Computed values

Crystal, Space group, Case, Functional, ²⁷Al quadrupolar coupling constant [MHz], Spin density integrated over the atom's Voronoi cell [electrons]
wurtzite aluminum nitride, P63mc, "Tc_Al defect, charge +1, spin 1/2, about Cs symmetry, nucleus: Al with 4 N at 1.86 to 1.92 Å, 3.14 Å from the atom with the most spin, mean of 2 alike", PBEsol on HSE06 geometries, 5.20, 0.005
corundum (alumina), -, "Zr_Al-H_i pair, charge -1, spin 1/2, about C1 symmetry, nucleus: Al with 6 O at 1.83 to 1.98 Å, 3.66 Å from the atom with the most spin", r2SCAN on HSE06 geometries, -3.06, 0.002